{"compound": "fragmentation of surface-bound Nb(cyclo[CCHCHCHCH]) into Nb and cyclo[CCHCHCHCH] adsorbates on silicon-terminated NbSi₂(101̄2)", "method": "optB88-vdW//rev-vdW-DF2", "remark": "this method puts whole depositions too far uphill; the surface itself rearranges", "reaction energy at infinite separation of the adsorbed species [eV]": 1.45}
{"compound": "non-crystalline In–Ga–Zn oxide with [In]:[Ga]:[Zn] = 1:3:2", "system": "O atom (bonded to 2 Ga and 1 Zn; 3.31 Å from the defect) at interstitial H (charge -1; as a hydroxyl; nearest metals Ga at 2.3 Å, Zn at 2.5 Å, Ga at 2.8 Å, Zn at 2.8 Å and Ga at 2.9 Å)", "method": "HSE06 on r²SCAN geometries", "remark": "such values missed their lab check; a learned potential made the glass; metals trap two of the electrons, and in HSE06 such forms are almost never as stable as charge +1", "NQCC C_Q for ¹⁷O [MHz]": 6.06}
{"compound": "gas-phase reaction MoOI3 → MoOI2 + I", "method": "r²SCAN+rVV10//PBE0-D3(BJ)", "remark": "not checked against measurements", "molar reaction enthalpy at 298 K [kJ mol⁻¹]": 231.2}
{"compound": "regular As-As bond near the Al₂O₃/As-terminated In₀.₅Ga₀.₅As(001) interface", "system": "1.2 Å into the In0.5Ga0.5As from interface 1, the upper As-terminated (001) face of In0.5Ga0.5As against Al2O3, total charge 0, reaction: among the atoms of As-As + HF, a step that breaks As-As, Al-O and F-H and forms As-As, As-H, Al-F and Al-F", "method": "r²SCAN+rVV10 + transition-state theory with a kT/h prefactor", "remark": "one path at one site in one model; a more direct path may be much lower; an end point may not be fully relaxed; not checked against measurements", "log10 of the reverse-reaction rate per second with zero-point vibrational energy correction, 125 °C": -10.1, "log10 of the reverse-reaction rate per second with zero-point vibrational energy correction, 400 °C": -0.5}
{"compound": "indium zinc oxide (amorphous, 1 In per 3 Zn)", "system": "O atom (neighbours Zn at 1.94 Å (which has 4 O), Zn at 1.96 Å (3 O), Zn at 2.16 Å (5 O), In at 2.27 Å (6 O); 2.52 Å from the defect) at an O vacancy (charge +2; the missing O was bonded to 1 In and 3 Zn; nearest metals Zn at 2.1 Å, In at 2.2 Å, Zn at 2.3 Å, Zn at 2.4 Å and In at 3.4 Å)", "method": "HSE06 ΔSCF on r²SCAN geometries", "remark": "not checked against measurements; a learned potential made the glass; includes a lasting rearrangement of the glass; without the cell's charged background, about 0.2 eV higher per unit of positive charge", "O 1s core-level binding energy shift relative to the O average in the defect-free film [eV]": 0.08}
{"compound": "GaF₃(011̄2) with an extra GaF₃ formula unit", "system": "reaction Ga* + 3 F* + Sn(acac)2(g) → GaF2(acac)(g) + SnF(acac)(g) at the added Ga atom (originally bonded to 6 F), periodic surface cell, 2.01 nm² in area", "method": "r²SCAN+rVV10", "remark": "this method missed its lab check on which materials etch", "overall reaction energy per removed atom [eV]": 1.68}
{"compound": "Ca-doped polar orthorhombic ZrO₂ (Pca2₁) with Ca on 3.12% of cation sites and charge-compensating vacancies on 1.56% of O sites", "system": "(111) film with εxx = εyy = -2% in the film plane, one quasirandom Zr₃₁CaO₆₃ supercell, monodomain, index 1 for the long axis, index 3 for the polarization direction relative to fluorite", "method": "r²SCAN+rVV10", "remark": "not checked against measurements", "clamped-film piezoelectric coefficient d33,f along the film normal [pm/V]": -4.39}
{"compound": "AlMe2Cl adsorbed on GaN(10-10), with one F on each top Ga and one H on each top N", "system": "molecular adsorbate, areal density 1.01 nm⁻²", "method": "rev-vdW-DF2//r²SCAN+rVV10", "remark": "not checked against measurements; counts from the monomer, though the vapour can be largely dimers; at best metastable, as a reacted form is lower in r2SCAN+rVV10", "adsorption energy E_ads (negative = exothermic) [eV]": -1.16}
{"compound": "hydroxylated α-cristobalite SiO₂(101) with 4.9 single silanols per nm²", "system": "reaction O-H* + AlMe2Cl → O-AlMeCl* + CH4 (first ligand exchange), slab model with a 1.63 nm² lateral cell", "method": "ωB97M-V//r²SCAN+rVV10", "remark": "r2SCAN+rVV10 missed its lab check on barriers", "activation barrier relative to the adsorbed state [eV]": 0.83, "transition-state energy relative to the separated reactants [eV]": -0.58, "reverse reaction barrier relative to the adsorbed product state [eV]": 2.36}
{"compound": "bare (0001) surface of α-Al₂O₃", "system": "Si atom (in SiH3; bonded to 3 H, and to O of the surface) of reacted SiH3Cl (split into SiH3 (on O) and Cl (on Al)), adsorbed at an areal density of 0.73/nm²", "method": "r²SCAN ΔSCF on r²SCAN+rVV10 geometries", "remark": "not checked against measurements; other products may be lower", "Si 2p3/2 XPS chemical shift vs. the Si atom bonded to 3 H and Cl in the free SiH₃Cl molecule [eV]": -1.60, "initial-state part of the Si 2p3/2 shift (relative to Si bonded to 3 H and Cl in gaseous SiH3Cl) [eV]": -0.47, "final-state (screening) part of the Si 2p3/2 shift (relative to Si bonded to 3 H and Cl in gaseous SiH3Cl) [eV]": -1.13}
{"compound": "gaseous PGMEA", "system": "name: 1-methoxy-2-propyl acetate", "method": "ωB97M-V//ωB97X-D3(BJ)", "remark": "not checked against measurements; the ion is at best metastable", "EA (adiabatic, anion made up of loosely associated fragments) [eV]": -0.19}
{"compound": "O_i in a-In-Ga-Zn-O (In:Ga:Zn = 3:1:1)", "system": "peroxide site, bond lengths at q = 0: O(1)–Ga 1.89 Å, O(1)–In 2.23 Å, O(2)–Zn 2.03 Å, O(2)–In 2.24 Å", "method": "r2SCAN meta-GGA", "remark": "a learned potential made the glass; not checked against measurements, and a related check on crystals missed; the RPA puts such levels lower in energy; one site in one model", "E_CBM - E(2-/0) [eV]": 0.40}